First-principles data

According to transition-state theory on rev-vdW-DF2//r²SCAN+rVV10, tris(dimethylamino)silane adsorbed on a full inhibitor layer of (dimethylamino)trimethylsilane (bound by SiMe3(NMe2) + H* → SiC3H9* + C2H7N; 2.8 per nm²) on a-SiO2 with a surface OH coverage of 4.1 per nm² (A = 1.45 nm², P = 10 Pa) (remark: not checked against measurements; one patch of a glass that a learned potential made; the slab has a lower form; with estimated vibrations) has a log10(θ) at adsorption-desorption equilibrium for the intact molecule, 250 °C, reactions ignored of -9.8.